DFT results

We ran an optimally tuned hybrid (PBE-based) on K4Be3O5 [No. 15] and found that its calculated smallest vertical gap minus fundamental gap at the optimally tuned hybrid level is 0.06 eV, its tuned fraction of short-range exact exchange is 33.9 % and its spread Ω of the Wannier function used in the optimal tuning is 1.13 Å².

We ran HSE on Y4Ga2O9 [P21/c] and found that its calculated smallest direct gap is 5.33 eV and its bandgap calculated with spin–orbit coupling (SOC) is 5.33 eV.

We ran r²SCAN+rVV10 on SiTe [No. 166] and found that its formation energy is 0.05 eV per atom.

We ran HSE06+D3 on TiSe15O32 [No. 8] and found that its volume per atom is 14.3 Å³/atom.

We ran r²SCAN on the Li3BiSiO5(120) surface [No. 33] (remark: perhaps lowered by a distortion) and found that its surface energy γ is 0.48 J/m^2.

We ran r²SCAN+rVV10 on the MgCd4Te5(210) surface [No. 82] and found that its surface energy γ is 0.39 J/m^2.

We ran r²SCANh on La12VSb3O28 [No. 12] (treated as non-magnetic) and found that its mass density is 6.49 g/cc.

We ran r²SCAN on Cd2OSe [No. 122] and found that its K_0 is 75 GPa.

We ran r²SCAN+rVV10 on CuHg2InS4 [No. 31] and found that its K_0 is 68 GPa.

We ran r²SCAN+rVV10 on baddeleyite-type NbON [No. 14] and found that its formation energy is -2.05 eV per atom.

We ran HSE on Bi2Ga4O9 [No. 55] and found that its HSE06 conduction-band complexity factor is 1.1, its HSE06 conduction-band effective mass in the light-mass direction is 0.52 m_e, its largest principal electron effective mass (HSE06) is 1.56 m_e, its minimum same-k energy spacing from the lowest conduction band to the next near the conduction band minimum in HSE06 is 0.47 eV, its assured n-type complexity factor calculated with the HSE06 hybrid functional is 1.1 and its assured HSE06 electron DOS effective mass is 0.78 m_e.

When the (211) surface of Rh3Si4 [Pnma] is calculated with r²SCAN, the surface energy γ is 1.71 J/m^2.

We ran r²SCAN on YPt2Ge [No. 62] and found that its formation energy is -1.10 eV per atom.

When FeCo3Ni3 [No. 160] is calculated with r²SCAN, the largest local moment is 2.86 μB, the saturation magnetization is 1.60 T and the magnitude of the spin polarization at the Fermi level is 70 %.

When the ZrPtSi(112) surface [No. 62] is calculated with GGA-PBEsol, the surface energy γ is 2.17 J/m^2.

We ran derived from HSE06, and from the study of a defect (r²SCAN, against HSE06's band edges) on interstitial H in Li2MoO4 [R-3] and found that its H⁺ formation energy at the hydrogen donor level is 1.92 eV.

We ran the study of doping limits (r²SCAN, against HSE06's band edges) on rhombohedral Al4C3 [No. 166] and found that its n-type pinning energy below the CBM is -0.32 eV, its p-type pinning energy relative to the VBM is 0.00 eV and its doping limit (lesser of n-type and p-type) is -0.32 eV.

When a neutral palladium vacancy defect in Na2PdS2 [No. 36] (under palladium-rich conditions) is calculated with r²SCAN+rVV10, the ΔE_f is 2.52 eV.

When Mg(ClO3)2·2H2O [No. 14] is calculated with HSE, the calculated E_g is 7.26 eV.

When RbNa2NbO4 [No. 121] is calculated with r²SCAN, the depth of the hole polaron level is 1.44 eV, the self-trapping energy for holes is 0.58 eV and the energy level above the VBM of a hole self-trapped on O is 1.44 eV.

We ran r²SCAN on LaPdIn4 [Cmcm] and found that its total magnetic moment per atom is 0.00 μB per atom.

When mullite-type Al5O6(BO3) is calculated with HSE, the calculated smallest direct gap is 6.84 eV, the mass density is 2.94 g/cc and the energy relative to competing phases is -12 meV per atom. In the lab, Al5O6(BO3) (Cmc21) shows a density of 2.92 g/cm³ (ceramic, 99% dense).

We ran r²SCAN on Zr6Pd7Al16 [No. 225] and found that its mass density is 6.05 g/cc, its energy relative to competing phases is -25 meV per atom, its energy of cohesion is 4.95 eV per atom and its density of states at the Fermi level is 0.26 per eV per atom.

When Mg2Te3O8 [No. 15] is calculated with r²SCAN, the K_0 is 50 GPa.

When HfNb2Re [No. 71] is calculated with r²SCAN, the shear modulus μ is 76 GPa and the Young's modulus (Y) is 200 GPa.

When the (001) surface of Y4P3Se [I4/mmm] is calculated with r²SCAN (remark: on the YP side of (001), next to P and Y), the r2SCAN H2* dissociation barrier is 1.65 eV, the DFT-r2SCAN reaction barrier for H2 dissociation starting from the free molecule and clean surface is 1.487 eV, the final-state energy for H2 dissociation onto adjacent sites (r2SCAN) is 1.41 eV and the transition-state energy E_TS for dissociative adsorption of H2 (r²SCAN) is 1.49 eV.

We ran an optimally tuned hybrid (PBE-based) on TiNbSbO6 [No. 2] and found that its tuned fraction of short-range exact exchange is 21.1 % and its spread Ω of the Wannier function used in the optimal tuning is 1.13 Å².

We ran the RPA on parting layers (on PBEsol's orbitals, with r²SCAN+rVV10's spacing and relaxation) on GaTaO3 [R-3] and found that its ACFDT-RPA exfoliation energy E_exf is 12.2 meV/Å².

We ran r²SCAN+rVV10 on the (010) surface of Sc7Ir2S2 [Imm2] and found that its surface energy γ is 1.22 J/m^2.

When KGe3As3 [No. 62] is calculated with HSEsol, the calculated smallest direct gap is 1.47 eV, the mass density is 4.42 g/cc and the energy relative to competing phases is 11 meV per atom.

We ran r²SCAN+rVV10 on the Ta2Cr3Si(10-11) surface [No. 194] (treated as non-magnetic) and found that its surface energy γ is 3.77 J/m^2.

When LiEu4B3N6 [No. 229] is calculated with r²SCAN, the shear modulus μ is 42 GPa and the Young's modulus (Y) is 108 GPa.